DFT results

Within r2SCAN meta-GGA, La3Cu3Sb4 (I-43d) is found to have a volumetric mass density of 7.52 g/cm^3, an E_hull (compound itself excluded from the hull) of -5 meV/atom and a cohesive energy (E_coh) of 4.32 eV per atom. Within r2SCAN meta-GGA, EuKF₄ (Pnma) (remark: the magnetic order is undecided) is found to have a net spin moment of 1.00 Bohr magnetons per atom. Within r2SCAN meta-GGA, Ti₆Pd₂Cu₂La₂Sr₁₃O₃₅ (Cm) is found to have a net spin moment of 0.00 Bohr magnetons per atom. Within r2SCAN meta-GGA, the (0 0 1) surface of Mg₃Th₄Si₂ (Amm2) is found to have a γ_surf of 0.82 J/m2. Within r2SCAN meta-GGA, Al₃₃Co₁₄Ti₁₂ (R-3m) (remark: the magnetic order is undecided) is found to have a net spin moment of 0.06 Bohr magnetons per atom. Pt₅YSi (P4/mmm) was studied in r2SCAN meta-GGA, where its net spin moment equals 0.00 Bohr magnetons per atom. Pb₂Ti₉C₆ (P-31m) was studied in r2SCAN meta-GGA, where its cell volume per atom equals 14.1 Å³/atom. Cd₃Pd₂ (C2/m) was studied in r2SCAN+rVV10, where its cell volume per atom equals 17.3 Å³/atom. Within r2SCAN+U, Ti₄PtO₁₀ (I4₁/a) is found to have a cell volume per atom of 11.6 Å³/atom. Mg₂Sc (P4/nmm) was studied in r2SCAN meta-GGA, where its enthalpy of formation equals -0.03 eV per atom. Within r2SCAN+rVV10, the (01-11) surface of Au₃Cu₃Cs₂S₄ (P-3m1) (remark: may be polar) is found to have a γ_surf of 0.52 J/m2. The (001) surface of ScI4 (P-1) was studied in r2SCAN+rVV10, where its electron affinity χ from a semilocal functional equals 4.81 eV and its semilocal IP equals 6.48 eV. Al₆Sr₄O₁₃ (I-43m) was studied in HSE06 hybrid DFT, where its calculated bandgap energy equals 4.89 eV. Within r2SCAN meta-GGA, the (1 1 0) surface of Au₆PtMg₉ (Pm-3m) (remark: on the Mg5PtAu2 side of (110), nearest to Pt) is found to have a kinetic barrier to dissociative adsorption of H₂ gas with the r2SCAN meta-GGA of 0.18 eV and a r2SCAN TS energy for H₂ dissociation relative to the gas-phase molecule and clean surface of 0.18 eV. Fe₅LaCaBa₃O₁₃ (P4/mmm) was studied in r2SCAN+U, where its enthalpy of formation equals -2.48 eV per atom. Within r2SCAN+rVV10, CsSc3O2N2 (P21/m) is found to have an elastic shear modulus of 33 GPa and a modulus of elasticity of 82 GPa.